Computed values

According to DFT (PBEsol), a (0 0 1) slab of PtS₂ [Pnnm] (thickness t = 3.7 Å) has a theoretical band-gap energy of 0.8 eV. Experimentally, bulk PtS2 (P-3m1) has a band gap of 0.95 eV (layer-type structure).